DFT results

## CH3N(CH2)CH2C(CH2)O* dissociation into CH2C(CH2)O* and CH3NCH2* on Cu(111)
optB88-vdW//rev-vdW-DF2 results
remark: not checked against measurements
surface reaction energy ΔE, each adsorbate in its own cell: -0.01 eV

## CH3O* → CH3* + O* on the Al-terminated Al3Ti(110) surface
rev-vdW-DF2 results
remark: not checked against measurements
surface reaction energy ΔE, each adsorbate in its own cell: -1.06 eV

## the reaction BO* → B* + O* on Al/Rh-terminated RhAl(110)
rev-vdW-DF2 results
remark: not checked against measurements
surface reaction energy ΔE, each adsorbate in its own cell: 1.00 eV

## a-Si3N4 with 4.3 NH2/nm² and 4.3 NH/nm², reaction [CH3O3S]* + HfCl4 → Cl* + [CH3O3S]HfCl3 at a full inhibitor layer of methanesulfonic acid (bound by MeSO3H + NH2* → CH3SO3* + NH3; 3.4 per nm²), 1.16 nm² supercell
rev-vdW-DF2//r2SCAN+rVV10 results
remark: not checked against measurements; its edge-sharing tetrahedra may be unusually reactive; one patch of a glass that a learned potential made; the slab has a lower form
ΔE, separated reactants → adsorbed products: -0.37 eV
reaction energy to the fully separated products, referenced to the separated reactants: 0.40 eV